Task: estimate the r2SCAN + spin-orbit coupling result for electrons in AgAuTe (space group C2/m) (remark: The undoped crystal's own electrons and holes change the coefficient by 10 μV/K or more up to 10²⁰ per cm³ at 300 K, up to 10²⁰ at 600 K and up to 10²¹ at 900 K, and the second set's often at heavier doping and lower temperature too. Those values, of which some even have their sign reversed, hang on the overlap, and on giving electrons and holes the same relaxation time. r2SCAN can close a real gap. HSE06 gives these bands no gap).
Answer: S (900 K, doping 1e+18 cm⁻³) 19 μV K⁻¹, S (900 K, doping 1e+19 cm⁻³) 19 μV K⁻¹, S (900 K, doping 1e+20 cm⁻³) 16 μV K⁻¹ and S (900 K, doping 1e+21 cm⁻³) -16 μV K⁻¹

Q: What does r2SCAN give for BaHfS3 (space group Pnma)?
A: The Froehlich coupling parameter of the electron polaron is 1.31, the stabilisation energy of the electron polaron is 47 meV, the electron polaron mass is 0.43 m₀ and the average ħω_LO is 35 meV.